## amorphous InGaZnO4 (cooled at 270 K/ps), O atom (bonded to 1 In, 2 Ga and 1 Zn at 1.88 to 2.28 Å), defect-free, quenched sample 4
r2SCAN results
remark: such values missed their lab check; a learned potential made the glass
NQCC C_Q for ¹⁷O: 4.88 MHz
ηQ: 0.28